Computed values

| compound | case | theory | remark | result |
|---|---|---|---|---|
| B- and P-doped silica glass with B:P:Si = 3:2:14 (simulated as Si₂₈B₆P₄O₇₅) | reaction B-O + HCl → B-Cl + H-O of one molecule with one B-O bond, at one 1.35 Å bond picked for a low product, with the attacked B bonded to 3 O, and the leaving O to 1 B and 1 Si at an angle of 134° to the bond, before the molecule comes | r²SCAN+rVV10 | the glass is a bond-switching model | net atomic charge on the attacked B (Bader) 2.44 e; AIM charge on the departing oxygen atom -1.61 e |
| SiBCN glass (H atomic fraction 8%, model stoichiometry Si₂₈B₂₄N₅₄C₈H₁₀) | reaction B-N + NH3 → B-NH2 + H-N of one molecule with one B-N bond, at one 1.51 Å bond picked for a low product, with the attacked B bonded to 3 N, and the leaving N to 1 B and 2 Si at angles of 96° and 105° to the bond, in the product | r²SCAN+rVV10 | the glass is a bond-switching model | net atomic charge on the attacked B (Bader) 2.26 e; AIM charge on the departing nitrogen atom -1.96 e; AIM charge on the nitrogen atom from the reactant molecule -1.61 e; Bader charge of the transferred hydrogen 0.43 e |
| amorphous BN with sp² bonding | reaction B-N + H2 → B-H + H-N of one molecule with one B-N bond, transition-state structure, one representative bond of initial length 1.45 Å between the attacked B (bound to 3 N) and the departing N (bound to 3 B, at 116° and 130° to the bond) | r²SCAN+rVV10 | the glass is a bond-switching model; the attacked bond doesn't fully break | net atomic charge on the attacked B (Bader) 2.23 e; AIM charge on the departing nitrogen atom -2.13 e; net Bader charge on the reacting molecule's attacking H -0.48 e; Bader charge of the transferred hydrogen 0.34 e |
| borosilicate glass with a 4:15 molar ratio of boron to silicon (model composition Si₃₀B₈O₇₂) | reaction B-O + NH3 → B-NH2 + H-O of one molecule with one B-O bond, at one 1.36 Å bond picked for a low transition state, with the attacked B bonded to 3 O, and the leaving O to 1 B and 1 Si at an angle of 141° to the bond, with the molecule beside it, before it reacts | r²SCAN+rVV10 | the glass is a bond-switching model | net atomic charge on the attacked B (Bader) 2.44 e; AIM charge on the departing oxygen atom -1.64 e; AIM charge on the nitrogen atom from the reactant molecule -1.34 e; Bader charge of the transferred hydrogen 0.48 e |